Simulation summary

Crystal & Symmetry & Method & Remark & Effective mass of electrons [m_0] \\
\hline
BaSrBiF & P4/nmm & DFT (r2SCAN) & doubtful & 1.05 \\
HfTi$_{3}$Ge$_{2}$C$_{6}$ & P3m1 & hybrid DFT (HSE06) & doubtful & 0.87 \\
K3YNb2O8 & P-3m1 & DFT (PBEsol) & - & 0.99 \\
RbAgSb$_{2}$S$_{4}$ & C2 & MS2 & - & 0.42 \\
LiLaRhSb & F-43m & mBEEF & - & 0.43 \\
Rb$_{2}$SnMg$_{2}$Te$_{4}$ & C2/m & DFT (PBEsol) & - & 0.43 \\
B$_{4}$PAsSb$_{2}$ & I-42m & DFT (PBEsol) & - & 0.30 \\
Sn$_{2}$Pb$_{2}$SeTe$_{3}$ & R3m & rVV10 & doubtful & 0.12 \\